DFT results

compound; space group; system; method; remark; result
silver phosphate; I-42m; holes; r2SCAN+SOC; The undoped crystal's own electrons and holes change the coefficient by 10 μV/K or more up to 10¹⁹ per cm³ at 600 K and up to 10²⁰ at 900 K, and the second set's often at heavier doping and lower temperature too. Those values, of which some even have their sign reversed, hang on the gap, and on giving electrons and holes the same relaxation time. r2SCAN usually makes a gap too narrow. HSE06 gives these bands a gap of 1.64 eV; "max. power factor/τ (T = 300 K) 20 ×10¹⁰ W/(m K² s); max. power factor/τ (T = 600 K) 40 ×10¹⁰ W/(m K² s); max. power factor/τ (T = 900 K) 47 ×10¹⁰ W/(m K² s)"
LiCuO; I4/mmm; electrons; r2SCAN+SOC; -; "max. power factor/τ (T = 300 K) 6.3 ×10¹⁰ W/(m K² s); max. power factor/τ (T = 600 K) 18 ×10¹⁰ W/(m K² s); max. power factor/τ (T = 900 K) 34 ×10¹⁰ W/(m K² s)"
MgTiNi2Sb2; I-42d; holes; HSE06+SOC; -; maximum power factor per unit relaxation time (PF/τ) for Seebeck magnitudes ≥ 100 μV/K at 300 K 6.3 ×10¹⁰ W/(m K² s)
BaSbO2Cl; Cmcm; holes; r2SCAN+SOC; -; "max. power factor/τ (T = 300 K) 9.7 ×10¹⁰ W/(m K² s); max. power factor/τ (T = 600 K) 17 ×10¹⁰ W/(m K² s); max. power factor/τ (T = 900 K) 23 ×10¹⁰ W/(m K² s)"
Cd2Ge2As3P; C2; holes; r2SCAN+SOC; The undoped crystal's own electrons and holes change the coefficient by 10 μV/K or more up to 10¹⁸ per cm³ at 600 K and up to 10¹⁹ at 900 K, and the second set's often at heavier doping and lower temperature too. Those values hang on the gap, and on giving electrons and holes the same relaxation time. r2SCAN usually makes a gap too narrow. HSE06 gives these bands a gap of 0.83 eV; "max. power factor/τ (T = 300 K) 7.9 ×10¹⁰ W/(m K² s); max. power factor/τ (T = 600 K) 28 ×10¹⁰ W/(m K² s); max. power factor/τ (T = 900 K) 50 ×10¹⁰ W/(m K² s)"
IrBiP; P21/c; electrons; HSE06+SOC; -; "maximum power factor per unit relaxation time (PF/τ) for Seebeck magnitudes ≥ 100 μV/K at 300 K 6.0 ×10¹⁰ W/(m K² s); maximum power factor per unit relaxation time (PF/τ) for Seebeck magnitudes ≥ 100 μV/K at 600 K 22 ×10¹⁰ W/(m K² s)"
Cd2P3I; C2/c; holes; HSE06+SOC; -; "max. power factor/τ (T = 300 K) 10 ×10¹⁰ W/(m K² s); max. power factor/τ (T = 600 K) 26 ×10¹⁰ W/(m K² s); max. power factor/τ (T = 900 K) 38 ×10¹⁰ W/(m K² s)"
terbium oxyhydroxide; P21/m; holes; r2SCAN+SOC; -; "max. power factor/τ (T = 300 K) 8.0 ×10¹⁰ W/(m K² s); max. power factor/τ (T = 600 K) 20 ×10¹⁰ W/(m K² s); max. power factor/τ (T = 900 K) 38 ×10¹⁰ W/(m K² s)"
CaB2C2; I4/mcm; electrons; r2SCAN+SOC; The undoped crystal's own electrons and holes change the coefficient by 10 μV/K or more up to 10¹⁸ per cm³ at 600 K and up to 10¹⁹ at 900 K, and the second set's often at heavier doping and lower temperature too. Those values hang on the gap, and on giving electrons and holes the same relaxation time. r2SCAN usually makes a gap too narrow. HSE06 gives these bands a gap of 0.98 eV; "max. power factor/τ (T = 300 K) 8.6 ×10¹⁰ W/(m K² s); max. power factor/τ (T = 600 K) 33 ×10¹⁰ W/(m K² s); max. power factor/τ (T = 900 K) 71 ×10¹⁰ W/(m K² s)"
Sr2PN3; Cmce; holes; r2SCAN+SOC; -; "max. power factor/τ (T = 300 K) 10 ×10¹⁰ W/(m K² s); max. power factor/τ (T = 600 K) 25 ×10¹⁰ W/(m K² s); max. power factor/τ (T = 900 K) 37 ×10¹⁰ W/(m K² s)"
M'-lutetium tantalate; -; electrons; HSE06+SOC; -; "max. power factor/τ (T = 300 K) 12 ×10¹⁰ W/(m K² s); max. power factor/τ (T = 600 K) 24 ×10¹⁰ W/(m K² s); max. power factor/τ (T = 900 K) 30 ×10¹⁰ W/(m K² s)"
antifluorite magnesium stannide; Fm-3m; electrons; r2SCAN+SOC; The undoped crystal's own electrons and holes change the coefficient by 10 μV/K or more up to 10¹⁹ per cm³ at 300 K, up to 10²⁰ at 600 K and up to 10²⁰ at 900 K, and the second set's often at heavier doping and lower temperature too. Those values hang on the gap, and on giving electrons and holes the same relaxation time. r2SCAN usually makes a gap too narrow. HSE06 gives these bands a gap of 0.03 eV; "maximum power factor per unit relaxation time (PF/τ) for Seebeck magnitudes ≥ 100 μV/K at 300 K 10 ×10¹⁰ W/(m K² s); maximum power factor per unit relaxation time (PF/τ) for Seebeck magnitudes ≥ 100 μV/K at 600 K 60 ×10¹⁰ W/(m K² s)"
verbeekite (palladium diselenide); -; holes; r2SCAN+SOC; The undoped crystal's own electrons and holes change the coefficient by 10 μV/K or more up to 10¹⁹ per cm³ at 300 K, up to 10²⁰ at 600 K and up to 10²¹ at 900 K, and the second set's often at heavier doping and lower temperature too. Those values, of which some even have their sign reversed, hang on the gap, and on giving electrons and holes the same relaxation time. r2SCAN usually makes a gap too narrow. HSE06 gives these bands a gap of 0.71 eV; "max. power factor/τ (T = 300 K) 44 ×10¹⁰ W/(m K² s); max. power factor/τ (T = 600 K) 94 ×10¹⁰ W/(m K² s); max. power factor/τ (T = 900 K) 110 ×10¹⁰ W/(m K² s)"
thallium tetrachloroaluminate; Pnma; holes; r2SCAN+SOC; -; "max. power factor/τ (T = 300 K) 10 ×10¹⁰ W/(m K² s); max. power factor/τ (T = 600 K) 15 ×10¹⁰ W/(m K² s); max. power factor/τ (T = 900 K) 16 ×10¹⁰ W/(m K² s)"
KBiO2; C2/c; holes; r2SCAN+SOC; -; "max. power factor/τ (T = 300 K) 8.7 ×10¹⁰ W/(m K² s); max. power factor/τ (T = 600 K) 23 ×10¹⁰ W/(m K² s); max. power factor/τ (T = 900 K) 32 ×10¹⁰ W/(m K² s)"
SrGe3S4; Pm; holes; HSE06+SOC; -; "max. power factor/τ (T = 300 K) 6.8 ×10¹⁰ W/(m K² s); max. power factor/τ (T = 600 K) 16 ×10¹⁰ W/(m K² s); max. power factor/τ (T = 900 K) 27 ×10¹⁰ W/(m K² s)"
InBF4; Pmn21; electrons; r2SCAN+SOC; -; "max. power factor/τ (T = 300 K) 13 ×10¹⁰ W/(m K² s); max. power factor/τ (T = 600 K) 37 ×10¹⁰ W/(m K² s); max. power factor/τ (T = 900 K) 58 ×10¹⁰ W/(m K² s)"
AgInGeTe4; I-4; holes; r2SCAN+SOC; The undoped crystal's own electrons and holes change the coefficient by 10 μV/K or more up to 10¹⁸ per cm³ at 900 K, and the second set's often at heavier doping and lower temperature too. Those values hang on the gap, and on giving electrons and holes the same relaxation time. r2SCAN usually makes a gap too narrow. HSE06 gives these bands a gap of 1.10 eV; "max. power factor/τ (T = 300 K) 5.7 ×10¹⁰ W/(m K² s); max. power factor/τ (T = 600 K) 19 ×10¹⁰ W/(m K² s); max. power factor/τ (T = 900 K) 35 ×10¹⁰ W/(m K² s)"
Ga2GeSe; I-42d; holes; r2SCAN+SOC; The undoped crystal's own electrons and holes change the coefficient by 10 μV/K or more up to 10¹⁸ per cm³ at 900 K, and the second set's often at heavier doping and lower temperature too. Those values hang on the gap, and on giving electrons and holes the same relaxation time. r2SCAN usually makes a gap too narrow. HSE06 gives these bands a gap of 1.14 eV; "max. power factor/τ (T = 300 K) 15 ×10¹⁰ W/(m K² s); max. power factor/τ (T = 600 K) 46 ×10¹⁰ W/(m K² s); max. power factor/τ (T = 900 K) 76 ×10¹⁰ W/(m K² s)"
ZrGeF6; P2/c; electrons; HSE06+SOC; -; "max. power factor/τ (T = 300 K) 7.7 ×10¹⁰ W/(m K² s); max. power factor/τ (T = 600 K) 8.8 ×10¹⁰ W/(m K² s); max. power factor/τ (T = 900 K) 8.3 ×10¹⁰ W/(m K² s)"
Sr2GeTe2S2; P21/m; electrons; r2SCAN+SOC; The undoped crystal's own electrons and holes change the coefficient by 10 μV/K or more up to 10¹⁹ per cm³ at 900 K, and the second set's often at heavier doping and lower temperature too. Those values hang on the gap, and on giving electrons and holes the same relaxation time. r2SCAN usually makes a gap too narrow. HSE06 gives these bands a gap of 0.99 eV; "maximum power factor per unit relaxation time (PF/τ) for Seebeck magnitudes ≥ 100 μV/K at 300 K 5.2 ×10¹⁰ W/(m K² s); maximum power factor per unit relaxation time (PF/τ) for Seebeck magnitudes ≥ 100 μV/K at 600 K 15 ×10¹⁰ W/(m K² s); maximum power factor per unit relaxation time (PF/τ) for Seebeck magnitudes ≥ 100 μV/K at 900 K 34 ×10¹⁰ W/(m K² s)"
Ba3MoO6; C2/m; electrons; HSE06+SOC; -; maximum power factor per unit relaxation time (PF/τ) for Seebeck magnitudes ≥ 100 μV/K at 300 K 10 ×10¹⁰ W/(m K² s)
Bi(CO3)F; P-62m; electrons; HSE06+SOC; -; "max. power factor/τ (T = 300 K) 5.5 ×10¹⁰ W/(m K² s); max. power factor/τ (T = 600 K) 16 ×10¹⁰ W/(m K² s); max. power factor/τ (T = 900 K) 24 ×10¹⁰ W/(m K² s)"
zinc-blende ZnS; F-43m; holes; r2SCAN+SOC; -; "max. power factor/τ (T = 300 K) 17 ×10¹⁰ W/(m K² s); max. power factor/τ (T = 600 K) 48 ×10¹⁰ W/(m K² s); max. power factor/τ (T = 900 K) 86 ×10¹⁰ W/(m K² s)"
cubic barium fluoride; -; electrons; r2SCAN+SOC; -; maximum power factor per unit relaxation time (PF/τ) for Seebeck magnitudes ≥ 100 μV/K at 300 K 3.0 ×10¹⁰ W/(m K² s)
1T-hafnium ditelluride; -; holes; HSE06+SOC; -; "max. power factor/τ (T = 300 K) 1.3 ×10¹⁰ W/(m K² s); max. power factor/τ (T = 600 K) 4.6 ×10¹⁰ W/(m K² s); max. power factor/τ (T = 900 K) 9.0 ×10¹⁰ W/(m K² s)"
α-tin monosulfide; Pnma; electrons; r2SCAN+SOC; The undoped crystal's own electrons and holes change the coefficient by 10 μV/K or more up to 10¹⁸ per cm³ at 600 K and up to 10¹⁹ at 900 K, and the second set's often at heavier doping and lower temperature too. Those values hang on the gap, and on giving electrons and holes the same relaxation time. r2SCAN usually makes a gap too narrow. HSE06 gives these bands a gap of 0.66 eV; "max. power factor/τ (T = 300 K) 3.6 ×10¹⁰ W/(m K² s); max. power factor/τ (T = 600 K) 12 ×10¹⁰ W/(m K² s); max. power factor/τ (T = 900 K) 36 ×10¹⁰ W/(m K² s)"
Ca2SnTe3; Immm; holes; HSE06+SOC; -; "max. power factor/τ (T = 300 K) 52 ×10¹⁰ W/(m K² s); max. power factor/τ (T = 600 K) 83 ×10¹⁰ W/(m K² s); max. power factor/τ (T = 900 K) 97 ×10¹⁰ W/(m K² s)"
antiferroelectric lead zirconate; -; electrons; HSE06+SOC; -; "maximum power factor per unit relaxation time (PF/τ) for Seebeck magnitudes ≥ 100 μV/K at 300 K 2.8 ×10¹⁰ W/(m K² s); maximum power factor per unit relaxation time (PF/τ) for Seebeck magnitudes ≥ 100 μV/K at 600 K 13 ×10¹⁰ W/(m K² s)"
K2Na4Be2O5; P42/mnm; electrons; r2SCAN+SOC; -; "max. power factor/τ (T = 300 K) 2.8 ×10¹⁰ W/(m K² s); max. power factor/τ (T = 600 K) 7.7 ×10¹⁰ W/(m K² s); max. power factor/τ (T = 900 K) 14 ×10¹⁰ W/(m K² s)"
YSc5N6; C2/m; holes; r2SCAN+SOC; The undoped crystal's own electrons and holes change the coefficient by 10 μV/K or more up to 10¹⁹ per cm³ at 600 K and up to 10²⁰ at 900 K, and the second set's often at heavier doping and lower temperature too. Those values, of which some even have their sign reversed, hang on the gap, and on giving electrons and holes the same relaxation time. r2SCAN usually makes a gap too narrow. HSE06 gives these bands a gap of 0.94 eV; "max. power factor/τ (T = 300 K) 9.7 ×10¹⁰ W/(m K² s); max. power factor/τ (T = 600 K) 27 ×10¹⁰ W/(m K² s); max. power factor/τ (T = 900 K) 51 ×10¹⁰ W/(m K² s)"
AlRhO3; P63/mmc; holes; HSE06+SOC; The holes are so heavy that they may hop rather than move in bands, which the calculation assumes; "max. power factor/τ (T = 300 K) 29 ×10¹⁰ W/(m K² s); max. power factor/τ (T = 600 K) 31 ×10¹⁰ W/(m K² s); max. power factor/τ (T = 900 K) 28 ×10¹⁰ W/(m K² s)"